We ran GGA-PBEsol on a (010)-oriented surface of orthorhombic PdNiGeSi [No. 26] (5.9 Å thick film) and found that its density of electronic states g(E) within roughly 0.2 eV on either side of the Fermi level is 0.491 states/eV per atom.
We ran GGA-PBEsol on the (101) surface of V5S4 [I4/m] (8.8 Å film) and found that its density of electronic states g(E) within roughly 0.2 eV on either side of the Fermi level is 0.739 states/eV per atom.
We ran r²SCAN on a (100)-oriented surface of orthorhombic LaPdGa₂Si [No. 44] (4.2 Å thick film) and found that its density of electronic states g(E) within roughly 0.2 eV on either side of the Fermi level is 0.505 states/eV per atom.
We ran r²SCAN+SOC on hexagonal Pt₃Pd [No. 194] and found that its density of electronic states g(E) within roughly 0.2 eV on either side of the Fermi level is 1.574 states/eV per atom.
When rhombohedral MgHfAs₂ [No. 166] is calculated with HSE, the density of electronic states g(E) within roughly 0.2 eV on either side of the Fermi level is 0.115 states/eV per atom.
We ran HSE on hexagonal Y₄InSnC₂ [No. 187] and found that its density of electronic states g(E) within roughly 0.2 eV on either side of the Fermi level is 0.242 states/eV per atom.
When a (10-10)-oriented surface of trigonal HfZr₂Ru₃ [No. 164] (11.8 Å thick film) is calculated with r²SCAN, the density of electronic states g(E) within roughly 0.2 eV on either side of the Fermi level is 0.423 states/eV per atom.
We ran LDA on a (001)-oriented surface of tetragonal Fe₂Al [No. 141] (5.6 Å thick film) and found that its density of electronic states g(E) within roughly 0.2 eV on either side of the Fermi level is 0.859 states/eV per atom, its spin polarization near EF is -40.56 % and its maximum atom-resolved spin moment is 2.307 μ_B.
When the (10-10) surface of GaAl5 [P-3m1] (9.9 Å film) is calculated with HLE17, the density of electronic states g(E) within roughly 0.2 eV on either side of the Fermi level is 0.431 states/eV per atom.
When a slab cut parallel to the (101) plane of PtAl₄Ge (ca. 14 Å thick, in the ordered crystal's own setting, outermost Al sites occupied by Tl) is calculated with v2-sregTM, the density of electronic states g(E) within roughly 0.2 eV on either side of the Fermi level is 0.217 states/eV per atom.
When a (110)-oriented surface of tetragonal Pt₄Cu [No. 87] (12.9 Å thick film) is calculated with MS-B86bl, the density of electronic states g(E) within roughly 0.2 eV on either side of the Fermi level is 1.324 states/eV per atom.
When a (100)-oriented surface of tetragonal YNi₂B₂C (yttrium nickel borocarbide) [No. 139] (5.3 Å thick film) is calculated with GGA-PBEsol, the density of electronic states g(E) within roughly 0.2 eV on either side of the Fermi level is 0.507 states/eV per atom.
We ran optB88-vdW on a two-dimensional structure of trigonal ordered NiSe₀.₅S₁.₅ [No. 164] (2-layer-thick film) and found that its density of electronic states g(E) within roughly 0.2 eV on either side of the Fermi level is 0.424 states/eV per atom.
We ran r²SCAN on a slab cut parallel to the (001) plane of Rh₄Pd (t_film ≈ 14 Å, surface ∥ parent {110}_cubic) and found that its density of electronic states g(E) within roughly 0.2 eV on either side of the Fermi level is 1.629 states/eV per atom.
We ran vdW-DF2 on Sc4AgCu2Ga [R-3m] and found that its density of electronic states g(E) within roughly 0.2 eV on either side of the Fermi level is 0.935 states/eV per atom.
We ran r²SCAN on a (100)-oriented surface of monoclinic Ta₃Mo [No. 12] (4.6 Å thick film) (remark: doubtful) and found that its density of electronic states g(E) within roughly 0.2 eV on either side of the Fermi level is 1.329 states/eV per atom.